DFT results

[PW91] monoclinic Mo₆CoNiB₆ (#12) (remark: doubtful: it includes the strain energy of another functional's geometry): formation energy referenced to the Cmcm phases of Mo₃CoB₃ and Mo₃NiB₃ = -2.388 meV/atom